bare Si(100), with buckled dimers (p(2×2)), C atom (bonded to H, N and C; one of 2 alike) of intact adsorbed pyridine, coverage 0.85 per nm² by PBEsol ΔSCF on r2SCAN+rVV10 geometries (remark: less sure, as electrons probably drifted into a level that the hole pulls down) -> EB(C 1s) (adsorbate-free surface E_vac = 0, calibrated to one experimental line) 290.79 eV
(101) surface of α-cristobalite SiO2 bearing 2.4 trimethylsiloxy and 2.4 OH groups per square nanometer, C atom (in a molecule with no bond to the surface; bonded to 3 H and O) of intact adsorbed MeOH, coverage = 0.61/nm2 by r2SCAN ΔSCF on r2SCAN+rVV10 geometries (remark: its lab check passed, but had no case like this; one of several forms of this termination) -> EB(C 1s) (adsorbate-free surface E_vac = 0, calibrated to one experimental line) 291.25 eV
clean amorphous InGaZnO4 surface, C atom (bonded to 3 H and Al, and to In of the surface) of intact adsorbed AlMe3, coverage = 0.86/nm2 by HSE06 ΔSCF on r2SCAN+rVV10 geometries (remark: its lab check passed, but had no case like this; one small patch, and a learned potential made the glass; at best metastable, as a reacted form is lower) -> EB(C 1s) (adsorbate-free surface E_vac = 0, calibrated to one experimental line) 289.63 eV
pristine W(110), C atom (in CO; bonded to O, and to 4 W of the surface) of the adsorbed product of the step CoCp(CO)2 → Co(C5H5)(CO)* + CO*, coverage = 0.88/nm2 by RPBE ΔSCF on r2SCAN+rVV10 geometries (remark: its lab check passed, but had no case like this; the product may have lower forms) -> C 1s core-level binding energy (CLBE, Fermi-level reference, aligned to one measured peak) 284.77 eV
Ir(111)-(2×2)-O (θ = 1/4, fcc sites), C atom (in C4F5; bonded to F and C, and to O of the surface) of reacted hexafluorobutadiene (split into F (on Ir) and C4F5 (on Ir and O)), coverage = 0.98/nm2 by r2SCAN ΔSCF on r2SCAN+rVV10 geometries (remark: its lab check passed, but had no case like this; other products may be lower) -> C 1s core-level binding energy (CLBE, Fermi-level reference, aligned to one measured peak) 287.81 eV
bare NiAl(110), C atom (bonded to H and 2 C; one of 4 alike) of intact adsorbed MgCp2, coverage 1.08 per nm² by RPBE ΔSCF on r2SCAN+rVV10 geometries (remark: its lab check passed, but had no case like this; partly dissociated, with a bond stretched by over 18%) -> C 1s core-level binding energy (CLBE, Fermi-level reference, aligned to one measured peak) 283.89 eV
pristine Mo(110), C atom (bonded to 3 C and Ru; one of 2 alike) of intact adsorbed Ru(EtCp)2, coverage = 0.89/nm2 by r2SCAN ΔSCF on r2SCAN+rVV10 geometries (remark: its lab check passed, but had no case like this; partly dissociated, with a bond stretched by over 18%) -> C 1s core-level binding energy (CLBE, Fermi-level reference, aligned to one measured peak) 284.41 eV
bare (100) face of TiN, C atom (bonded to H and 2 C) of intact adsorbed acetylacetone (enol), coverage = 0.86/nm2 by PBEsol ΔSCF on r2SCAN+rVV10 geometries (remark: its lab check passed, but had no case like this) -> C 1s core-level binding energy (CLBE, Fermi-level reference, aligned to one measured peak) 284.53 eV
pristine Pd(111), C atom (in C2H6N; bonded to 3 H and N; one of 2 alike) of the adsorbed product of the step SiMe3(NMe2) → SiMe3* + NMe2*, coverage = 0.95/nm2 by RPBE ΔSCF on r2SCAN+rVV10 geometries (remark: its lab check passed, but had no case like this; the product may have lower forms) -> C 1s core-level binding energy (CLBE, Fermi-level reference, aligned to one measured peak) 284.86 eV
pristine Ru(0001), C atom (bonded to 3 H and Pt) of intact adsorbed Pt(MeCp)Me3, coverage = 0.99/nm2 by PBEsol ΔSCF on r2SCAN+rVV10 geometries (remark: its lab check passed, but had no case like this; partly dissociated, with a bond stretched by over 18%; at best metastable, as a reacted form is lower; a charge-transfer final state, so the main line may lie higher) -> C 1s core-level binding energy (CLBE, Fermi-level reference, aligned to one measured peak) 283.89 eV
gaseous phenol, C atom (bonded to H and 2 C; the highest in binding energy of 3 such; one of 2 alike), isolated molecule by r2SCAN ΔSCF on r2SCAN+rVV10 geometries -> binding energy Eb of the carbon 1s level with respect to the vacuum level on a scale anchored to one measured peak 290.34 eV, ΔBE(C 1s) vs. gas-phase CH4 (reference C bonded to 4 H) -0.51 eV, initial-state contribution to the C 1s core-level shift relative to C bonded to 4 H in gas-phase CH4 0.79 eV, final-state contribution to the C 1s core-level shift relative to C bonded to 4 H in gas-phase CH4 -1.30 eV
amorphous Al2O3 with 7.2 F per nm², C atom (in C2H6In; bonded to 3 H and In; one of 2 alike) of reacted InMe3 (split into C2H6In (on F) and CH3 (on Al)), coverage 0.90 per nm² by r2SCAN ΔSCF on r2SCAN+rVV10 geometries (remark: its lab check passed, but had no case like this; one small patch, and a learned potential made the glass; the surface is metastable, as it has a lower form; other products may be lower) -> EB(C 1s) (adsorbate-free surface E_vac = 0, calibrated to one experimental line) 291.00 eV